Calculated properties

Ba2Cd2AsSbF2 [P4mm] | r2SCAN | average volume per atom: 25.0 Å³/atom
trigonal ordered TiW0.5Mo0.5Co4 [P3m1, No. 156] | EAM (force field) | C44: 49.87 GPa | νH: 0.337 | polycrystalline longitudinal sound velocity: 5.352 km s⁻¹ | transverse elastic wave velocity in the polycrystal: 2.654 km s⁻¹ | Debye temperature from elastic constants: 377.4 K
KAlSe2 [I4/mcm], +2.4% biaxial strain in the (001) plane, other dimensions held | r2SCAN | median optical transition energy E_med: 6.624 eV | E(ε) − E(0): 5.094 meV/atom | direction-averaged in-plane stress σip (positive for tension): 1.276 GPa
monoclinic ordered Sn0.5Ge0.5Se0.125S0.125Te0.75 [Pm, No. 6], +1% biaxial strain parallel to (001) | HSE06 | unit-cell edge length a: 7.417 angstrom | lattice parameter b: 4.285 angstrom | c-axis length: 14.68 angstrom | volumetric mass density: 5.928 g/cm3 | mean NN distance: 2.863 angstrom | minimum distance from Sn to its nearest neighbors: 2.712 angstrom